DFT results

[PBE] Fe₃Ni₅Zn₂ (space group P4/mmm): formation energy = -0.12 eV per atom
[PBEsol] GaB3N2As2 (space group Amm2): formation energy = 0.18 eV per atom
[PBE] ordered Ge₂.₅Si₀.₅N₄ (space group I-4) (remark: doubtful: it includes the strain energy of another functional's geometry): formation energy = -0.10 eV per atom
[PET-OMat-S (machine-learned potential)] TlInAsCl (space group Fmmm): formation energy = -0.45 eV per atom
[SevenNet-0 (machine-learned potential)] BaZnPF (space group P4/nmm): formation energy = -1.88 eV per atom
[PBE] PtSi5C5Sn (space group P3m1) (remark: doubtful: it includes the strain energy of another functional's geometry): formation energy = 0.08 eV per atom
[MS2] FeNbS₄ (space group Pm) (remark: doubtful: it includes the strain energy of another functional's geometry): formation energy = -0.70 eV per atom
[SevenNet-l3i5 (machine-learned potential)] CaSrSn₂Se₆ (space group Imm2): formation energy = -0.86 eV per atom
[LDA] MnFe₇ (space group P2/m) (remark: doubtful: it includes the strain energy of another functional's geometry): formation energy = 0.10 eV per atom
[MS2] HfSSe (space group P3m1) (remark: doubtful: it includes the strain energy of another functional's geometry): formation energy = -1.50 eV per atom
[r2SCAN] Sn₂Ga₂S₅ (space group P-3m1) (remark: doubtful: it includes the strain energy of another functional's geometry): formation energy = -0.49 eV per atom
[MACE-MPA-0 (machine-learned potential)] CdZn₅Te₆ (space group C222): formation energy = -0.35 eV per atom